{"formula": "Zr3Bi2Sn", "sg": "No. 63", "xc": "PET-OMAD-S (machine-learned potential)", "bulk modulus B_0 [GPa]": 89}
{"formula": "Zr2Ti2Fe2As3", "sg": "No. 44", "xc": "r2SCAN+rVV10", "remark": "doubtful: it includes the strain energy of another functional's geometry", "E_f [eV atom⁻¹]": -0.82}
{"formula": "Nb2BiS6", "sg": "C2/m", "case": "-1% biaxial strain in the (001) plane", "xc": "r2SCAN-L", "density of states within about 0.2 eV of the Fermi energy [states/eV per atom]": 0.158}
{"formula": "carbon dioxide", "sg": "No. 136", "case": "at 4 GPa", "xc": "HSE06+D3", "calculated smallest valence-to-conduction band gap at the same k-point [eV]": 9.257, "VRH shear modulus G [GPa]": 9.06, "Young's modulus (Voigt–Reuss–Hill average) [GPa]": 24.63, "C11 [GPa]": 32.86, "C12 [GPa]": 29.11, "C13 [GPa]": 25.06, "measured": "CO2 (solid, Pa-3) at ambient pressure: Young's modulus = 13.12 GPa (80 K)"}
{"formula": "Sn4Ge2S3Te3", "sg": "No. 10", "xc": "mBJ", "calculated band gap E_g [eV]": 0.00}
{"formula": "Mo2S2SeTe", "case": "free-standing 2D crystal, +0.8% biaxial strain in its plane", "xc": "DFT-PBEsol", "remark": "doubtful", "EA [eV]": 4.33}
{"formula": "Pb4CdS3Se2", "sg": "No. 107", "xc": "DFT (r2SCAN)", "unit cell dimension a [Å]": 4.236, "length of lattice vector c [Å]": 29.73, "density [g/cm3]": 7.442, "nearest-neighbor distance averaged over all atoms [Å]": 2.828}
{"formula": "Ni6CoSi7", "sg": "No. 123", "case": "-1.5% biaxial strain in the (100) plane", "xc": "DFT-PBEsol", "V/N [Å³/atom]": 10.9}